First-principles data

Al2TeSe in P3m1, #156, Sb dopant on a Te site (SbTe) (site 1 of 2), 1 in 8
functional: DFT-HSE06
calculated largest eigenvalue gap in the neighborhood of the Fermi level: 0.992 eV
calculated E_gap (HOMO-LUMO): 0.000 eV

SnPbSSe in R3m, #160, (11-20)-oriented surface, 10.7 Å film
functional: r2SCAN+rVV10
CBM depth below vacuum: 3.79 eV

zinc-blende CdS in F-43m
functional: PBE+D3(BJ)
calculated bandgap energy: 1.03 eV
lab value: band gap 2.4 eV (zincblende, 300 K, direct)

Ga2In2SSe3 in R3m, #160, neutral Ga vacancy (VGa) (next to 1 In and 3 S), 32-atom cell
functional: PBE+D3(BJ)
remark: doubtful
total magnetic moment per cell: 0.309 μB
highest spin magnetic moment among all atomic sites: 0.030 μB